Computed values

bare W(110), ordered monolayer of the alcohol C12H26O (R-OH → RO* + ½ H2, R = dodecyl), 4.72 molecules per nm², 1 per cell by optB88-vdW on rev-vdW-DF2 geometries (remark: this kind of calculation missed its lab check; such changes were mostly too negative; noisy by about 0.05 eV) -> overlayer-induced change in work function ΔW -2.36 eV
bare Mo(110) substrate, ordered monolayer of the sulfonic acid C18H38O3S (R-SO3H → RSO3* + ½ H2, R = octadecyl), 4.09 molecules per nm², 2 per cell by r²SCAN+rVV10 on rev-vdW-DF2 geometries (remark: this kind of calculation missed its lab check; such changes were mostly too negative) -> overlayer-induced change in work function ΔW -3.02 eV
bare Ru(0001) substrate, ordered monolayer of the phosphonic acid C6H7O3P (R-PO(OH)2 → RPO3H* + ½ H2, R = phenyl), 3.17 molecules per nm², 1 per cell by optB88-vdW on rev-vdW-DF2 geometries (remark: this kind of calculation missed its lab check; such changes were mostly too negative; noisy by about 0.05 eV) -> overlayer-induced change in work function ΔW -2.47 eV
adsorbate-free monoclinic HfO2(-111) surface, ordered monolayer of the sulfonic acid C12H26O3S (R-SO3H → RSO3* + H*, R = dodecyl, H* on a surface anion), 2.29 molecules per nm², 1 per cell by optB88-vdW on rev-vdW-DF2 geometries (remark: this kind of calculation missed its lab check; such changes were mostly too negative) -> work function shift relative to the uncoated surface, from the vacuum potential step in the absence of band bending -1.32 eV
bare Cu(111) substrate, ordered monolayer of the carboxylic acid C3H6O2 (R-COOH → RCOO* + ½ H2, R = ethyl), 4.55 molecules per nm², 1 per cell by rev-vdW-DF2 (remark: this kind of calculation missed its lab check; such changes were mostly too negative) -> overlayer-induced change in work function ΔW -1.07 eV
bare (101) surface of anatase TiO2, ordered monolayer of the carboxylic acid C13H26O2 (R-COOH → RCOO* + H*, R = dodecyl, H* on a surface anion), 3.45 molecules per nm², 2 per cell by rev-vdW-DF2 (remark: this kind of calculation missed its lab check; such changes were mostly too negative) -> work function shift relative to the uncoated surface, from the vacuum potential step in the absence of band bending -1.15 eV
low-cristobalite SiO2(101) with single (non-geminal) silanols at an areal density of 4.9 nm⁻², ordered monolayer of the silanetriol C6H8O3Si (O-H* + R-Si(OH)3 → O-Si(OH)2R* + H2O, R = phenyl), 2.45 molecules per nm², 1 per cell by rev-vdW-DF2 (remark: this kind of calculation missed its lab check; such changes were mostly too negative; the silanes aren't cross-linked) -> work function shift relative to the uncoated surface, from the vacuum potential step in the absence of band bending 0.23 eV
bare α-Al2O3(0001), ordered monolayer of the carboxylic acid C11H5F17O2 (R-COOH → RCOO* + H*, R = 1H,1H,2H,2H-perfluorodecyl, H* on a surface anion), 2.56 molecules per nm², 1 per cell by optB88-vdW on rev-vdW-DF2 geometries (remark: this kind of calculation missed its lab check; such changes were mostly too negative) -> work function shift relative to the uncoated surface, from the vacuum potential step in the absence of band bending 0.38 eV
bare Co(0001), ordered monolayer of the carboxylic acid C7H6O2 (R-COOH → RCOO* + ½ H2, R = phenyl), 3.81 molecules per nm², 2 per cell by optB88-vdW on rev-vdW-DF2 geometries (remark: this kind of calculation missed its lab check; such changes were mostly too negative; noisy by about 0.05 eV) -> overlayer-induced change in work function ΔW -1.53 eV
adsorbate-free monoclinic WO3(001) surface, ordered monolayer of the carboxylic acid C13H10O2 (R-COOH → RCOO* + H*, R = biphenyl-4-yl, H* on a surface anion), 3.69 molecules per nm², 2 per cell by rev-vdW-DF2 (remark: this kind of calculation missed its lab check; such changes were mostly too negative; protons moved, so the layer isn't quite the equation's product) -> work function shift relative to the uncoated surface, from the vacuum potential step in the absence of band bending -2.31 eV
bare Cu2O(111) surface, ordered monolayer of the carboxylic acid C13H26O2 (R-COOH → RCOO* + H*, R = dodecyl, H* on a surface anion), 4.84 molecules per nm², 3 per cell by rev-vdW-DF2 (remark: this kind of calculation missed its lab check; such changes were mostly too negative; a non-stoichiometric surface may be more stable; not every molecule is bonded to the surface; protons moved, so the layer isn't quite the equation's product; includes a rearrangement of the surface) -> work function shift relative to the uncoated surface, from the vacuum potential step in the absence of band bending -1.54 eV